Zn2SnGeN4 in Pmn2_1, temperature: 300 by Boltzmann equation in r2SCAN -> r²SCAN-calculated mean κph at 300 K 45.1 W/m·K, r2SCAN BTE phonon thermal conductivity κph in the direction of poorest heat conduction at 300 K 39.18 W/m·K, r2SCAN Boltzmann-transport lattice thermal conductivity anisotropy (highest/lowest direction) at 300 K 1.24, mean relative phonon linewidth at 300 K (BTE, r2SCAN) 0.6 %, off-diagonal share of the lattice thermal conductivity at 300 K from r2SCAN Boltzmann transport 0.0 %